Simulation summary

Compound, System, Method, Remark, Quadrupole coupling C_Q of ¹⁷O [MHz]
a-InGaZnO4 (cooling rate 3 K/ps), "O atom (bonded to 3 Ga at 1.89 to 1.92 Å), no defects, quench #1", LAK on r2SCAN geometries, such values missed their lab check; a learned potential made the glass, 5.05